[B2GP-PLYP-D3(BJ)//ωB97X-D3(BJ)] the gas-phase dissociative ionization e⁻ + LaOBr → LaO⁺ + Br + 2 e⁻ (remark: not checked against measurements): thermochemical threshold energy at 0 K = 9.66 eV
[r2SCAN-D4//ωB97X-D3(BJ)] gas-phase dissociative ionization e⁻ + n-C4F9 → 1-C4F8⁺ + F + 2 e⁻, parent molecule: nonafluorobutyl radical (remark: not checked against measurements): thermochemical threshold energy at 0 K = 12.65 eV
[ωB97M-V//ωB97X-D3(BJ)] the gas-phase ion-pair formation e⁻ + c-C3F6 → C3F5⁺ (SMILES F[C]1C(F)(F)C1(F)F) (rearranged) + F⁻ + e⁻, parent molecule: hexafluorocyclopropane (remark: not checked against measurements): thermochemical threshold energy at 0 K = 8.20 eV
[ωB97M-V//ωB97X-D3(BJ)] the gas-phase dissociative electron attachment e⁻ + HfCp2F2 → HfCpF2⁻ + Cp (remark: not checked against measurements): thermochemical threshold energy at 0 K = 3.59 eV
[PBE0-D3(BJ)//ωB97X-D3(BJ)] gas-phase dissociative electron attachment e⁻ + MoO2(NEt2) → MoO2 + NEt2⁻ (remark: not checked against measurements): thermochemical threshold energy at 0 K = 3.21 eV
[PBE0-D3(BJ)//ωB97X-D3(BJ)] the gas-phase dissociative electron attachment e⁻ + GeH3(NHMe) → GeH2(NHMe) + H⁻ (remark: not checked against measurements): thermochemical threshold energy at 0 K = 2.66 eV
[B2GP-PLYP-D3(BJ)//ωB97X-D3(BJ)] dissociative electron ionisation of an isolated Ge(O)H molecule into GeO⁺, atomic hydrogen and 2 outgoing electrons (remark: not checked against measurements): thermochemical threshold energy at 0 K = 11.40 eV
[B2GP-PLYP-D3(BJ)//ωB97X-D3(BJ)] the gas-phase dissociative ionization e⁻ + CF3CHO → CF3 + HCO⁺ + 2 e⁻, parent molecule: trifluoroacetaldehyde (remark: this method's mean absolute error is over its lab check's limit): thermochemical threshold energy at 0 K = 11.57 eV
[ωB97M-V//ωB97X-D3(BJ)] the gas-phase ion-pair formation e⁻ + RhHCl → RhH⁺ + Cl⁻ + e⁻ (remark: not checked against measurements): thermochemical threshold energy at 0 K = 7.89 eV
[ωB97M-V//ωB97X-D3(BJ)] the gas-phase dissociative electron attachment e⁻ + Ti(NMe2)(OH)3 → Ti(OH)3⁻ + NMe2 (remark: not checked against measurements): thermochemical threshold energy at 0 K = 2.67 eV
[PBE0-D3(BJ)//ωB97X-D3(BJ)] the gas-phase dissociative electron attachment e⁻ + SeCl(NMe2) → SeCl⁻ + NMe2 (remark: not checked against measurements): thermochemical threshold energy at 0 K = -0.07 eV
[r2SCAN-D4//ωB97X-D3(BJ)] loss of neutral PF3 on electron ionization of gas-phase Au(PF3) to leave Au⁺ and 2 free electrons (remark: not checked against measurements): thermochemical threshold energy at 0 K = 10.75 eV